DFT results

DFT (PBEsol) gives CoCu11 [C2/m] (+4.5% biaxial strain in the (010) plane) a density of states within about 0.4 eV of the Fermi energy of 0.544 states/eV per atom, a spin polarisation near the Fermi level of -38.24 %, a highest spin magnetic moment among all atomic sites of 1.345 μB, an energy relative to the unstrained structure of 37.82 meV atom⁻¹ and a mean in-plane stress σ∥ (positive = tensile) of 11.45 GPa.
revTPSS predicts that PdCu2Al3 [P4/mmm] has a calculated band gap of 0.0 eV.